compound  system  theory  shortest N-Ir distance (adsorbate N, surface Ir) [angstrom]  intra-adsorbate N–H bond length [angstrom]
NH3 on CO-precovered Ir(111) (7.8 CO/nm²)  simulation cell of 1.03 nm² in the surface plane  rev-vdW-DF2  2.19  1.02